HSE06 hybrid DFT predicts that CaWN2 (No. 194) has a computed band gap of 0.7 eV.

HSE06 hybrid DFT predicts that In7GaP8 (F-43m) has a computed band gap of 1.4 eV.